Computed values

[r2SCAN] B1 C1 Ru6 Sc2 in Fm-3m, No. 225: average volume per atom = 13.6 Å³/atom